First-principles data

CH on the (0001) surface of ruthenium precovered with 5.9 iodine atoms per nm² (A = 1.02 nm²) was studied in r2SCAN+rVV10//rev-vdW-DF2 (remark: the same calculation in rev-vdW-DF2 missed its lab check on clean surfaces), where its formation energy (against CH4(g) and H2(g)) equals 0.98 eV and its change in adsorption energy from the clean surface (positive if weaker) equals 0.54 eV.
Mo(CH2CHCHCH) adsorbed on Mo(110) was studied in rev-vdW-DF2 (remark: this method missed its lab check), where its formation energy (against Mo(s), CH4(g) and H2(g)) equals 3.32 eV.
Within DFT-r2SCAN, interstitial O in amorphous InGaZnO4 (cooled at 3 K/ps) (at a site where it rests at charge 0 as a peroxide ion, with O bonded to Zn at 2.05 Å, In at 2.24 Å, In at 2.26 Å, and O bonded to In at 2.13 Å, In at 2.17 Å, Fermi level at the conduction band minimum, against ½O2) (remark: a learned potential made the glass; not checked against measurements, and a related check on crystals missed; one site in one model) is found to have a formation energy (charge 0) of 0.90 eV.